DFT results

MgZn4Te5 [I-4] by r2SCAN+rVV10 -> theoretical density 5.27 g cm⁻³, energy relative to competing phases 10 meV atom⁻¹, E_coh per atom 2.73 eV per atom